Computed values

Formula  Space group  System  Theory  Remark  Result
BeHgZn2S4  R3m  -  DFT (PBEsol)  -  elastic modulus C13 50.43 GPa; elastic modulus C33 157.3 GPa; elastic modulus C44 28.35 GPa; νH 0.320; isotropic aggregate VP 4.793 km s⁻¹; vt (polycrystal) 2.467 km s⁻¹
Ba4SbS2  P21/m  neutral H_i, 28 atoms per supercell  DFT (r2SCAN)  -  largest atomic shift in the host crystal 0.123 Å
CuGa2AsSe2(010) surface  Cmc21  6.8 Å thick film  DFT (PBEsol)  -  electron affinity 4.19 eV
Ba5Sr2Au2  P-3m1  -  AM05  doubtful: it includes the strain energy of another functional's geometry  E_form -0.09 eV atom⁻¹